Computed values

When CsNaBa2Hg2Se2S2F2 (C2/m, monoclinic) is calculated with hybrid DFT (HSE06), the calculated band gap is 1.9 eV.

We ran DFT (r2SCAN) on Zr2MoC3 (P63/mmc, hexagonal) and found that its volume is 12 Å³ per atom.

We ran DFT (r2SCAN) on Li6MgTe4 (Cmcm, orthorhombic) and found that its density is 3.42 g/cm³, its energy above competing phases is 24 meV/atom and its cohesive energy is 2.99 eV/atom.

When magnesium aluminate (MgAl2O4) (Pnma, orthorhombic) is calculated with DFT (r2SCAN), the density is 3.44 g/cm³, the energy above competing phases is 89 meV/atom and the cohesive energy is 6.06 eV/atom. Experimentally, MgAl2O4 (Fd-3m) has a cohesive energy of 6.101 eV per atom. Experimentally, MgAl2O4 (spinel, Fd-3m) has a density of 3.59 g/cm³ (specific gravity).